Calculated properties

Task: estimate the PBE+rVV10L result for the hexagonal In (10-10) surface [P6₃/mmc, #194] (11.4 Å thick film).
Answer: density of electronic states g(E) within roughly 0.2 eV on either side of the Fermi level 0.505 states/eV per atom

Q: What does r2SCAN give for the tetragonal ordered Si₁.₅Ge₀.₅C (100) surface [I-4m2, #119] (6.6 Å thick film)?
A: The density of electronic states g(E) within roughly 0.2 eV on either side of the Fermi level is 0.187 states/eV per atom.

Q: What does PBEsol give for the (10-10) facet of rhombohedral CrTaC₂ (chromium tantalum carbide) [R-3m, #166] (4.4 Å thick film)?
A: The density of electronic states g(E) within roughly 0.2 eV on either side of the Fermi level is 0.477 states/eV per atom, the spin polarisation near the Fermi level is 16.10 % and the largest on-site spin moment is 1.254 Bohr magnetons.

Q: What does PBE give for orthorhombic IrMoO₅ (iridium molybdenum oxide) [Amm2, #38]?
A: The density of electronic states g(E) within roughly 0.2 eV on either side of the Fermi level is 0.278 states/eV per atom.

Q: What does PBE give for the (10-10) facet of hexagonal MoN (molybdenum nitride) [P6₃/mmc, #194] (7.4 Å thick film)?
A: The density of electronic states g(E) within roughly 0.2 eV on either side of the Fermi level is 0.618 states/eV per atom.

Q: What does PBE give for the (10-10) surface of RhPt [R-3m] (4.7 Å film)?
A: The density of electronic states g(E) within roughly 0.2 eV on either side of the Fermi level is 1.800 states/eV per atom.

Task: estimate the PBE result for Y2PtZn [P4/mmm].
Answer: density of electronic states g(E) within roughly 0.2 eV on either side of the Fermi level 0.598 states/eV per atom and Fermi velocity averaged over the Fermi surface 4.557 10⁵ m/s

Task: estimate the LDA result for the (0001) surface of AuAg3 [P63/mmc] (7.1 Å film) (remark: doubtful).
Answer: density of electronic states g(E) within roughly 0.2 eV on either side of the Fermi level 0.510 states/eV per atom

Task: estimate the PBEsol result for the TiP-type ZrAs (11-20) surface (9.5 Å thick film).
Answer: density of electronic states g(E) within roughly 0.2 eV on either side of the Fermi level 0.570 states/eV per atom

Task: estimate the PBEsol result for hcp Hf.
Answer: density of electronic states g(E) within roughly 0.2 eV on either side of the Fermi level 0.814 states/eV per atom

Q: What does PBE give for the orthorhombic intermetallic PdSn₄ (110) surface [Ccce, #68] (8.4 Å thick film)?
A: The density of electronic states g(E) within roughly 0.2 eV on either side of the Fermi level is 0.447 states/eV per atom.

Q: What does PBEsol give for the (101) surface of Fe2B [I4/mcm] (6.4 Å film)?
A: The density of electronic states g(E) within roughly 0.2 eV on either side of the Fermi level is 0.848 states/eV per atom, the spin polarisation near the Fermi level is -36.25 % and the largest on-site spin moment is 2.473 Bohr magnetons.